DFT results

MnVRh<sub>2</sub> [P4/mmm, no. 123], superlattice with 1/1 periodicity / DFT (PBEsol) (remark: not the ground state) / total magnetic moment per atom: 0.83 μB per atom
EuLiTeH [P4/nmm, no. 129] / DFT (PBEsol) / total magnetic moment per atom: 1.75 μB per atom
B19 TiAu [Pmma, no. 51] / DFT (PBEsol) / total magnetic moment per atom: 0.24 μB per atom
MgMnSe<sub>2</sub> [P4/mmm, no. 123], superlattice with 1/1 periodicity / r2SCAN meta-GGA (remark: not the ground state) / total magnetic moment per atom: 1.25 μB per atom
V<sub>2</sub>Ni<sub>3</sub>Pd<sub>3</sub> [Pmmm, no. 47], superlattice with 1/1 periodicity / DFT (PBEsol) / total magnetic moment per atom: 0.03 μB per atom
Sc6Ru4FeCo [P4/mmm], 1 + 1 superlattice / HISS / total magnetic moment per atom: 0.22 μB per atom
Sc<sub>2</sub>Ru<sub>3</sub>Co [R-3m, no. 166] / LDA (VWN) / total magnetic moment per atom: 0.07 μB per atom
HfFe<sub>2</sub>Al [Fm-3m, no. 225] / AM05 / total magnetic moment per atom: 0.22 μB per atom
Mn<sub>2</sub>CoNiSi<sub>2</sub> [P2<sub>1</sub>/c, no. 14], superlattice with 2/2 periodicity / r2SCAN meta-GGA / total magnetic moment per atom: 1.15 μB per atom
MnSnNi<sub>6</sub> [P4/mmm, no. 123], superlattice with 1/1 periodicity / DFT-LDA / total magnetic moment per atom: 0.49 μB per atom
Ta4MoWFe2 [P4/mmm], 1 + 1 superlattice / WC / total magnetic moment per atom: 0.15 μB per atom
Ti<sub>2</sub>Fe<sub>3</sub>Pt<sub>3</sub> [Pmmm, no. 47] / r2SCAN meta-GGA (remark: doubtful) / total magnetic moment per atom: 0.71 μB per atom
ordered CrCoSi<sub>0.5</sub>Ge<sub>0.5</sub> [P-3m1, no. 164], superlattice with 2/2 periodicity / DFT (PBEsol) / total magnetic moment per atom: 0.67 μB per atom
MnFeIr<sub>4</sub>Co<sub>2</sub> [Pmmm, no. 47], superlattice with 2/2 periodicity / DFT (PBEsol) (remark: not the ground state; doubtful) / total magnetic moment per atom: 0.59 μB per atom
InCo2Nd [Pmma] / GAM / total magnetic moment per atom: 1.58 μB per atom
Zr<sub>3</sub>Ti<sub>3</sub>CN<sub>2</sub> [P31m, no. 157], superlattice with 1/1 periodicity / r2SCAN meta-GGA (remark: doubtful) / total magnetic moment per atom: 0.20 μB per atom